DFT results

When Fr2RbBiH2F4 (I4/mmm) is calculated with LAK (remark: doubtful: it includes the strain energy of another functional's geometry), the Fr2RbBiF6–Fr2RbBiH6 mixing energy (Fm-3m endmembers as reference) is 21.59 meV per atom.